Computed values

Task: estimate the the mean of r²SCAN and BEEF-vdW result for oxygen on a monolayer of Re on Os(0001) at +2% strain.
Answer: O adsorption energy at 1/4 ML -3.62 eV, O adsorption energy from 1/4 to 1/2 ML -3.45 eV, O adsorption energy from 1/2 to 1 ML -3.13 eV, change in work function at 1/4 ML -0.05 eV, upright O vibration at 1/4 ML 529 cm⁻¹ and energy of swapping the top two layers under oxygen 0.26 eV/atom

Task: estimate the HSE06 (VASP) result for O on the Ru(0001)-supported Rh monolayer with an interlayer of Os (slab strained by +3%).
Answer: O adsorption energy at 1/4 ML -1.91 eV and change in work function at 1/4 ML 0.87 eV

Q: What does the mean of r²SCAN and BEEF-vdW give for the O/Pd(111) system at an applied strain of +1.5%?
A: The O adsorption energy at 1/4 ML is -1.47 eV, the O adsorption energy from 1/4 to 1/2 ML is -0.76 eV, the O adsorption energy from 1/2 to 1 ML is 0.44 eV, the change in work function at 1/4 ML is 0.56 eV, the upright O vibration at 1/4 ML is 427 cm⁻¹ and the energy of swapping the top two layers under oxygen is 0.00 eV/atom.

Task: estimate the HSE06 (VASP, free layers: 2, layers: 4) result for oxygen on a monolayer of Rh on Os(0001).
Answer: O adsorption energy at 1/4 ML -1.59 eV, O adsorption energy from 1/4 to 1/2 ML -1.23 eV and change in work function at 1/4 ML 0.62 eV

Q: What does the mean of r²SCAN and BEEF-vdW give for oxygen adsorbed on Re(0001) with a subsurface Ag layer?
A: The O adsorption energy at 1/4 ML is -3.57 eV, the upright O vibration at 1/4 ML is 496 cm⁻¹ and the energy of swapping the top two layers under oxygen is 0.25 eV/atom.

Task: estimate the HSE06 (our DFT code) result for the O/Sc(0001) system at an applied strain of +0.7%.
Answer: O adsorption energy at 1/4 ML -6.82 eV and change in work function at 1/4 ML -0.25 eV

Q: What does the mean of r²SCAN and BEEF-vdW give for oxygen on a monolayer of W on Mo(110) at -2% strain?
A: The O adsorption energy at 1/4 ML is -3.99 eV, the O adsorption energy from 1/4 to 1/2 ML is -3.90 eV, the O adsorption energy from 1/2 to 1 ML is -3.40 eV, the change in work function at 1/4 ML is -0.07 eV, the upright O vibration at 1/4 ML is 519 cm⁻¹ and the energy of swapping the top two layers under oxygen is -0.12 eV/atom.

Q: What does HSE06 (VASP) give for oxygen on Re(0001) at +2% strain?
A: The O adsorption energy at 1/4 ML is -3.85 eV, the O adsorption energy from 1/4 to 1/2 ML is -3.77 eV and the change in work function at 1/4 ML is 0.10 eV.

Q: What does BEEF-vdW (VASP, free layers: 2, k points: 18, layers: 4) give for O adsorbed on monolayer Pt on Pd(111) under +5% strain?
A: The O adsorption energy at 1/4 ML is -1.47 eV and the change in work function at 1/4 ML is 0.11 eV.

Task: estimate the r²SCAN (VASP, free layers: 2, k points: 16, layers: 4) result for oxygen on a monolayer of Ir on Pt(111) at -3% strain.
Answer: O adsorption energy at 1/4 ML -2.19 eV and O adsorption energy from 1/4 to 1/2 ML -1.52 eV

Task: estimate the the mean of r²SCAN and BEEF-vdW result for O adsorbed on monolayer Ru on Ir(111) under +8% strain.
Answer: O adsorption energy at 1/4 ML -3.40 eV, O adsorption energy from 1/4 to 1/2 ML -2.62 eV, change in work function at 1/4 ML 0.26 eV, upright O vibration at 1/4 ML 396 cm⁻¹ and energy of swapping the top two layers under oxygen 0.17 eV/atom

Q: What does the mean of r²SCAN and BEEF-vdW give for oxygen adsorbed on Nb(110)?
A: The O adsorption energy at 1/4 ML is -4.78 eV, the O adsorption energy from 1/4 to 1/2 ML is -4.58 eV, the O adsorption energy from 1/2 to 1 ML is -3.86 eV, the change in work function at 1/4 ML is -0.08 eV, the upright O vibration at 1/4 ML is 465 cm⁻¹ and the energy of swapping the top two layers under oxygen is 0.00 eV/atom.

Task: estimate the BEEF-vdW (Quantum ESPRESSO, free layers: 2, k points: 12, layers: 4) result for oxygen on Ru(0001).
Answer: O adsorption energy at 1/4 ML -2.74 eV and change in work function at 1/4 ML 0.30 eV

Q: What does r²SCAN (our DFT code, four layers) give for oxygen on Ag(111) at +6.5% strain?
A: The O adsorption energy at 1/4 ML is -0.87 eV and the change in work function at 1/4 ML is 1 eV.

Task: estimate the r²SCAN (VASP, cutoff ev: 600, free layers: 2, k points: 16, layers: 4) result for oxygen on a monolayer of Tc on Ir(111).
Answer: O adsorption energy at 1/4 ML -3.91 eV, O adsorption energy from 1/4 to 1/2 ML -3.56 eV and O adsorption energy from 1/2 to 1 ML -3.15 eV

Q: What does r²SCAN (our DFT code, four layers) give for the O/Ir(111) system at an applied strain of -1.4%?
A: The O adsorption energy at 1/4 ML is -1.67 eV.

Task: estimate the r²SCAN (VASP, four layers) result for oxygen on Rh(111).
Answer: O adsorption energy at 1/4 ML -2.08 eV and O adsorption energy from 1/4 to 1/2 ML -1.71 eV

Task: estimate the r²SCAN (VASP) result for O on the Ru(0001)-supported Pt monolayer with an interlayer of Ir (slab strained by +3.5%).
Answer: O adsorption energy at 1/4 ML -1.05 eV and O adsorption energy from 1/4 to 1/2 ML -0.53 eV

Q: What does PET-MAD (a learned potential, free layers: 5, layers: 8) give for oxygen on a monolayer of Re on Ir on Pd(111) at -4.9% strain?
A: The O adsorption energy at 1/4 ML is -3.74 eV, the O adsorption energy from 1/4 to 1/2 ML is -3.82 eV, the O adsorption energy from 1/2 to 1 ML is -3.48 eV and the upright O vibration at 1/4 ML is 555 cm⁻¹.

Q: What does r²SCAN (VASP, free layers: 2, k points: 12, layers: 4) give for chemisorbed oxygen on Rh/Ir(111) capped with one monolayer of Ir (-3% strain)?
A: The O adsorption energy at 1/4 ML is -1.52 eV.

Q: What does HSE06 (VASP, free layers: 2, k points: 12, layers: 4) give for oxygen on Pt(111) at -1% strain?
A: The O adsorption energy at 1/4 ML is -0.99 eV and the change in work function at 1/4 ML is 0.23 eV.

Task: estimate the r²SCAN (VASP, free layers: 2, layers: 4, spin orbit: True) result for oxygen adsorbed on Ir(111) with a subsurface Os layer.
Answer: O adsorption energy at 1/4 ML -1.44 eV and upright O vibration at 1/4 ML 477 cm⁻¹

Task: estimate the the mean of r²SCAN and BEEF-vdW result for the O/Os(0001) system at an applied strain of +3%.
Answer: O adsorption energy at 1/4 ML -2.74 eV, O adsorption energy from 1/4 to 1/2 ML -2.17 eV, O adsorption energy from 1/2 to 1 ML -1.68 eV, change in work function at 1/4 ML 0.01 eV, upright O vibration at 1/4 ML 471 cm⁻¹ and energy of swapping the top two layers under oxygen 0.00 eV/atom

Task: estimate the the mean of r²SCAN and BEEF-vdW result for oxygen on a monolayer of Co on Ni on Co(0001) at +2% strain.
Answer: O adsorption energy at 1/4 ML -2.82 eV, O adsorption energy from 1/4 to 1/2 ML -1.80 eV and energy of swapping the top two layers under oxygen 0.11 eV/atom

Task: estimate the the mean of r²SCAN and BEEF-vdW result for oxygen on a monolayer of Rh on Ru on Rh(111).
Answer: O adsorption energy at 1/4 ML -1.82 eV, O adsorption energy from 1/4 to 1/2 ML -1.15 eV and energy of swapping the top two layers under oxygen -0.11 eV/atom

Q: What does the mean of r²SCAN and BEEF-vdW give for chemisorbed oxygen on Tc/Re(0001) capped with one monolayer of Re (+1.5% strain)?
A: The O adsorption energy at 1/4 ML is -3.67 eV, the upright O vibration at 1/4 ML is 527 cm⁻¹ and the energy of swapping the top two layers under oxygen is -0.21 eV/atom.

Q: What does the mean of r²SCAN and BEEF-vdW give for the O/Zr(0001) system at an applied strain of +0.7%?
A: The O adsorption energy at 1/4 ML is -6.07 eV, the O adsorption energy from 1/4 to 1/2 ML is -5.89 eV, the O adsorption energy from 1/2 to 1 ML is -5.26 eV, the change in work function at 1/4 ML is -0.17 eV, the upright O vibration at 1/4 ML is 416 cm⁻¹ and the energy of swapping the top two layers under oxygen is 0.00 eV/atom.

Task: estimate the the mean of r²SCAN and BEEF-vdW result for O/Mo(1 ML)/Ir(111).
Answer: O adsorption energy at 1/4 ML -4.25 eV, O adsorption energy from 1/4 to 1/2 ML -4.26 eV and energy of swapping the top two layers under oxygen 0.63 eV/atom

Q: What does the mean of r²SCAN and BEEF-vdW give for the O/Au(111) system at an applied strain of +2%?
A: The O adsorption energy at 1/4 ML is -0.22 eV, the change in work function at 1/4 ML is 0.65 eV, the upright O vibration at 1/4 ML is 341 cm⁻¹ and the energy of swapping the top two layers under oxygen is 0.00 eV/atom.